First-principles data

Calculations on Ni2ThB2C in I4/mmm with r2SCAN meta-GGA yield a total magnetic moment per atom of 0.00 Bohr magnetons per atom.
With DFT (PBE), we obtain for the (210) B2 thorium monoarsenide surface an E_surf of 1.02 J m-2.
With r2SCAN meta-GGA, we obtain for PaOSe in P4/nmm a mass density of 9.94 g/cm3, an energy relative to competing phases of -70 meV per atom, an energy of cohesion of 6.73 eV per atom and a DOS at the Fermi level of 0.38 per eV per atom.
Calculations on orthorhombic thallium monoiodide with r2SCAN+rVV10 yield a total magnetic moment per atom of 0.00 Bohr magnetons per atom.
Calculations on FeAsO4 (iron(III) arsenate) in I-4 with two-component LDA yield a bulk positron lifetime of 273 ps.
Calculations on interstitial hydrogen (H(i)) in ThCaTe3 in C2/m with r2SCAN, against HSE06's band edges yield a donor ionization energy of 1.12 eV, an acceptor CTL w.r.t. VBM of 0.94 eV and a deepest defect energy level (above the VBM or below the CBM, whichever is closer) of 0.94 eV.
With r2SCAN meta-GGA, we obtain for Hf4CS in R3m a mass density of 11.87 g/cm3, an energy relative to competing phases of 29 meV per atom, an energy of cohesion of 6.97 eV per atom and a DOS at the Fermi level of 0.29 per eV per atom.
Calculations on the (001) surface of ScZr2Po4Te2 in C2/m with r2SCAN+rVV10 yield a work function φ of 5.23 eV.
With r2SCAN meta-GGA, we obtain for In2Hf2N in P63/mmc (ISPIN = 1) a cell volume per atom of 18.7 Å³ per atom.
Calculations on the (210) surface of NbRhP in Pnma with RPBE yield an E_ad of H using RPBE of -0.51 eV, a ΔE_ads(CO) at the RPBE level of -1.32 eV and a RPBE adsorption energy difference ΔE_H − ΔE_CO of 0.81 eV.
Calculations on BN: monolayer hexagonal BN with 3 Si added, structure 709ed7 with our DFT code (PBEsol) yield a ΔE vs. initial structure of -5.96 eV.
Calculations on the (001) surface of CoGeTe in Pbca with RPBE yield an E_ad of C using RPBE of 3.42 eV, a ΔE_ads(CH3) at the RPBE level of 1.29 eV and a RPBE adsorption energy difference ΔE_C − ΔE_CH3 of 2.13 eV.
Calculations on CdMg4O5 in C2/m with r2SCAN meta-GGA yield an E_f of -2.57 eV per atom.
With VASP (PBEsol), we obtain for GaP–GaAs alloy (30% GaAs) doped with Be to 10^18.2 cm⁻³ and grown at 750 °C at anion share 0.4 a base-10 logarithm of the hole concentration per cm³ of 18.11, an acceptor depth of 0.0335 eV and a dopant chemical potential relative to saturation of -0.836 eV.
With r2SCAN+rVV10, we obtain for ReLi5O6 in C2/m an E_f of -2.18 eV per atom.
With the study of doping limits (r2SCAN, against HSE06's band edges), we obtain for chalcopyrite magnesium silicon diphosphide a p-type doping limit above the VBM of 0.27 eV, a CBM energy minus n-type Fermi-level pinning energy of -0.42 eV and a larger of the doping-limit offsets E_C − E_lim(n) and E_lim(p) − E_V of 0.27 eV.
With r2SCAN meta-GGA, we obtain for MoN2 (molybdenum dinitride) in R3m a mass density of 5.57 g/cm3 and an energy of cohesion of 4.72 eV per atom.
With r2SCAN meta-GGA, we obtain for Pt2Pd2Te in Cmcm (remark: the magnetic order is undecided) a total magnetic moment per atom of 0.04 Bohr magnetons per atom.
Calculations on Al2S3 (dialuminum trisulfide) in Cc with HSE06+D3 yield a total magnetic moment per atom of 0.00 Bohr magnetons per atom.
Calculations on GaScN2 in R3m with HSE06+D3 yield a theoretical band-gap energy of 3.41 eV.
Calculations on RhScSr3O6 in R-3c with r2SCAN meta-GGA yield a mass density of 5.64 g/cm3, an energy relative to competing phases of -54 meV per atom and an energy of cohesion of 5.75 eV per atom.
Calculations on EuF3 (europic fluoride) in P63/m with a learned potential, on slabs that it relaxed and DFT didn't yield an area-weighted surface energy of the Wulff shape (MLIP-relaxed slabs, no DFT relaxation) of 0.58 J m-2, a percentage area of the dominant form in the equilibrium habit, from slabs optimised with a machine-learned interatomic potential and not DFT of 55 %, a flatness of the Wulff construction from slabs optimized with a machine-learned interatomic potential and not with DFT of 1, an equilibrium morphology elongation (slabs optimised with an ML potential, not with DFT) of 1.28 and an ECS sphericity from MLFF-relaxed slabs without DFT relaxation of 0.92.
Calculations on the (11-1) OsSrO5 surface in P21/c with r2SCAN+rVV10 yield an ionization potential (semilocal DFT) of 7.01 eV and a semi-local DFT electron affinity (EA) of 5.40 eV.
Calculations on FeCo2Ge in Fm-3m with DFT-LDA yield a theoretical band-gap energy of 0.00 eV.
With DFT (PBE), we obtain for IrCa2 in I4/mcm an E_f of -0.29 eV per atom.
Calculations on K2ZnH4 (potassium tetrahydridozincate) in Fddd with HSE06 hybrid DFT yield a theoretical band-gap energy of 4.70 eV.
Calculations on Na2ZnGeO4 in Pc with r2SCAN meta-GGA yield an E_f of -1.89 eV per atom.
With r2SCAN+rVV10, we obtain for Al2BeCdSe5 in P1 an E_f of -0.92 eV per atom.
Calculations on NpOSe in P4/nmm with the free ion's multiplets yield a theoretical free-ion effective moment per f ion at room temperature of 3.8 μ_B.
Calculations on Ca4Li2O5 in P-3m1 with an optimally tuned hybrid yield a theoretical band-gap energy of 6.75 eV.
Calculations on the (111) Pd3YS4 surface in Pm-3n with r2SCAN+rVV10 yield an E_surf of 1.06 J m-2.
Calculations on YBiO2Cl2 in Imma with r2SCAN+D4, averaged at 300 K yield an average hole effective mass of 1.53 m_e.